Calculated properties

Pt4BP (P4/mmm) by PBEsol → atomic volume 14.0 Å^3/atom
AgCuIn2Te4 (I-42m), -1% biaxial strain in the (001) plane by N12 → atomic volume 31.4 Å^3/atom